hybrid DFT (HSE06) predicts that oxygen vacancy near the a-SiO2/a-InGaZnO4 interface (model 2) (4.2 Å into the amorphous InGaZnO4 from interface 1, at a site bonded to 3 Ga) (remark: one site in one model) has a total spin magnetization in charge state 0 of 0.00 μB and a shortest distance between Ga atoms on opposite sides of the vacancy, charge state 0 of 2.77 Å.